1. I⁻ + IrI₃⁺ ion-pair channel of gas-phase IrI₄ under electron impact: ωB97M-V//ωB97X-D3(BJ) (remark: not checked against measurements; a ground state's spin is unsure) Eth (thermochemical, 0 K) 7.14 eV
2. TiN (100), bare, reaction acetone → C3H5O* + H* (by C-H scission, with the H going to the surface's N), 1.16 nm² supercell: r2SCAN+rVV10 (remark: this method missed its lab check on barriers; its electronic state is in doubt) Ea from the adsorbed state 1.15 eV, ETS relative to the separated reactants -0.18 eV
3. MnP-type NiSi, In atom occupying a Si lattice site: PBEsol (remark: not checked against measurements) change in defect formation energy at -1.5% volumetric strain under hydrostatic deformation 154 meV, change in defect formation energy at +1.5% volumetric strain under hydrostatic deformation -150 meV, formation energy shift under -2% in-plane biaxial strain on (001) 188 meV, formation energy shift under +2% in-plane biaxial strain on (001) -229 meV, formation energy change ΔE_form (uniaxial stress ∥ [100], -1% strain) 46 meV, formation energy change ΔE_form (uniaxial stress ∥ [100], +1% strain) -51 meV
4. vacant O site near the interface of the Hf₀.₅Zr₀.₅O₂/SiO₂ stack on the (001) face of Si, in a-SiO₂, 0.1 Å from the Si(001)/SiO₂ interface (top Si face, interface 1), site bonded to 2 Si: HISS (remark: one site in one model; shallow levels aren't counted) Fermi-level-independent charge state within the band gap of Si 0.00 e
5. beta-Si3N4 [P63/m], Ge on N's site, charge 0, spin 1/2, on the N site with 3 Si at a mean 1.73 Å, about C3h symmetry, nucleus: Ge with 3 Si at 2.14 Å, part of the defect and with the most spin: PBEsol on HSE06 geometries (remark: this charge is never the stable one) germanium-73 quadrupole coupling constant (QCC) -109 MHz, Voronoi spin population of the atom 0.487 electrons
6. amorphous SiO₂ with 4.1×10¹⁴ OH/cm², reaction O-[C5H13O2Si]* + Ru(EtCp)(dmpd) → O-Ru(EtCp)* + [C5H13O2Si]dmpd (Ru(EtCp)(dmpd) = (2,4-dimethylpentadienyl)(ethylcyclopentadienyl)ruthenium) at a full inhibitor layer of trimethoxy(propyl)silane (bound by Si(nPr)(OMe)3 + H* → SiC5H13O2* + CH4O; 2.8 per nm²), less one molecule per cell,, 1.45 nm² supercell: r2SCAN+rVV10 (remark: not checked against measurements; a higher saddle may lie on the way; from a constrained structure, not a true saddle; one patch of a glass that a learned potential made; the slab has a lower form) ETS relative to the separated reactants 2.06 eV, Ea from the adsorbed state 2.98 eV
7. HfCp2Me2 adsorbed on W(110), with half a layer of O in threefold hollows (2×1), coverage 0.88 per nm², intact: vdW-DF2 (remark: not checked against measurements; at best metastable, as a reacted form is lower in r2SCAN+rVV10) adsorption energy (negative if bound) -0.57 eV
8. gallium zinc oxide (amorphous, 5 Ga per 1 Zn), O atom (neighbours Ga at 1.86 Å (which has 4 O), Ga at 1.98 Å (5 O), Ga at 2.04 Å (5 O), Ga at 2.28 Å (4 O); 4.73 Å from the defect) at an O vacancy (charge +1; the missing O was bonded to 2 Ga and 1 Zn; nearest metals Ga at 1.7 Å, Ga at 2.5 Å, Zn at 2.8 Å, Ga at 3.4 Å and Ga at 3.6 Å): HSE06 on r2SCAN geometries (remark: a learned potential made the glass; it may ionize in a larger cell; this form is never the stable one in HSE06) site-projected s spin magnetisation (PAW sphere) 0.010 electrons, α minus β p-electron population in the atom's PAW sphere 0.040 electrons
9. SiGe (F-43m) with Sb on 6.25% of the Ge sites (1.5×10²¹ cm⁻³), ordered alloy, periodic array of neutral dopants, at the undoped r2SCAN lattice, no spin-orbit coupling: HSE06 on r2SCAN geometries (remark: not checked against measurements) Fermi level relative to the conduction band minimum in the rigid-band model of the undoped host with the same number of electrons 0.370 eV, rigid-band density of states at the Fermi level of the undoped host at the same electron concentration 6.8e+21 per eV per cm³
10. gaseous AlCl2(NMe2)⁻, doublet, anion of: dichloro(dimethylamido)aluminium: ωB97X-D3(BJ) Hirshfeld atomic charge of Al 0.13 e, Hirshfeld charge q(Cl) per atom -0.36 e, net charge on the dimethylamino ligand from Hirshfeld population analysis -0.41 e, Hirshfeld atomic spin population of aluminum 0.74, Hirshfeld spin on each Cl 0.08, Hirshfeld α − β electron population of the N(CH₃)₂ fragment 0.11
11. Ta₂Si [I4/mcm, No. 140], Si-rich by 0.2 at.%: RPBE + transition-state theory with r2SCAN vibrations (remark: the same calculation in r2SCAN missed its lab check on diffusion in compounds; a lower path may exist) activation energy for net-transport (non-tracer) diffusion of Si in the basal plane at 300 °C 4.48 eV, log10 D of Si (D in cm²/s, net transport, not tracer) at 100 °C, perpendicular to the c axis -65.9, log10 D of Si (D in cm²/s, net transport, not tracer) at 300 °C, perpendicular to the c axis -44.8, log10 D of Si (D in cm²/s, net transport, not tracer) at 400 °C, perpendicular to the c axis -38.9
12. reaction HiPr-amd* → iPr-amd* + H* on Al/Ni-terminated NiAl(110), HiPr-amd: N,N'-diisopropylacetamidine, iPr-amd: N,N'-diisopropylacetamidinate: harmonic transition-state theory on r2SCAN+rVV10//rev-vdW-DF2 (remark: the same calculation in rev-vdW-DF2 missed its lab check on barriers) log10 of the forward rate constant in s⁻¹ at 200 °C 8.2, log10 of the forward rate constant in s⁻¹ at 300 °C 8.9, log10 of the forward rate constant in s⁻¹ at 400 °C 9.4, log10 of the backward rate constant in site⁻¹ s⁻¹ at 300 °C and unit coverages 5.1, log10 of the reaction probability per gas-surface collision at 300 °C 0.0
13. perovskite SrTiO₃ supercell of 8 formula units with 2 Ti replaced by Al and 1 O removed, lowest arrangement found, stress-free, space group Amm2, pseudocubic axes a ≤ b ≤ c, single domain at 0 K and fixed strain: LDA (remark: the same calculation in r2SCAN+rVV10 missed its lab check; the cell is polar, so this may be a frozen ferroelectric's response; omits the quantum motion that keeps real SrTiO3 non-polar) secant permittivity along c between ±1 MV/cm 138, P_ind along c (E = 1 MV/cm) 12.15 μC/cm2, ESD at 1 MV/cm along c 4.79 J/cm³
14. amorphous TiO2, one Ne atom, at one cell's lowest site, centred 2.58 Å from the nearest atom of the undisturbed glass, closest contact Ne to O 2.65 Å: PBE0-D3(BJ) on r2SCAN+rVV10 geometries (remark: not checked against measurements; a learned potential made the glass) E_sol (vs. free gas, < 0 if bound) 0.08 eV
15. free-standing (01-11) film of 8 cation layers cut from hexagonal (P-3m1) La2O3, hkl relative to a 3.9 Å × 3.9 Å × 6.1 Å cell, unpassivated: r2SCAN+rVV10 (remark: not checked against measurements) mean cation Bader charge QB in cation layer 1 from the surface, averaged over the upper and lower faces 2.07 e, mean cation Bader charge QB in cation layer 2 from the surface, averaged over the upper and lower faces 2.08 e, mean cation Bader charge QB in cation layer 3 from the surface, averaged over the upper and lower faces 2.08 e, mean cation Bader charge QB in cation layer 4 from the surface, averaged over the upper and lower faces 2.08 e
16. 8-formula-unit BaTiO₃ perovskite supercell with 2 Zr substituted for Ti, one SQS supercell, lattice and ions fully relaxed: LDA (remark: not checked against measurements) energy with respect to 0.75 BaTiO₃ + 0.25 BaZrO₃ in their perovskite phases 34.0 meV per formula unit